Calculated properties

Formula & Symmetry & Theory & Mean atomic volume [Å³ per atom] \\
\hline
TeSe5 & C2 & PET-MAD-S 1.6 (machine-learned potential) & 31.1 \\
GeSiS3O & P1 & PBE & 22.2 \\